compound  space group  case  method  remark  activation energy of diffusion at a fixed vacancy concentration [eV]
WC  P-6m2, No. 187  vacancy-assisted Cr migration, substituting for W, as a complex with a vacant W site  RPBE on r2SCAN geometries  the same calculation in r2SCAN missed its lab check  3.61
VN  P-6m2, No. 187  vacancy-assisted Pd migration, substituting for N, as a complex with a vacant N site  PBEsol on r2SCAN geometries  the same calculation in r2SCAN missed its lab check; an upper bound  2.24
ScAl  Pm-3m, No. 221  vacancy-assisted Ca migration, substituting for Sc, as a complex with a vacant Sc site  r²SCAN  this method missed its lab check; the whole cell distorts, so it may depend on the cell's size; an upper bound  1.65
ZrC  Fm-3m, No. 225  vacancy-assisted Li migration, substituting for Zr, as a complex with a vacant Zr site  r²SCAN  this method missed its lab check  1.89
RuTi  Pm-3m, No. 221  vacancy-assisted In migration, substituting for Ru, as a complex with a vacant Ru site  PBEsol on r2SCAN geometries  the same calculation in r2SCAN missed its lab check; a structure wasn't relaxed in its final electronic state; an upper bound  4.00